First-principles data

monoclinic Pb5ZnS2Te4 (Cm, no. 8) / r2SCAN meta-GGA / average distance from the Pb site to its 4 nearest neighbors 3.087 angstrom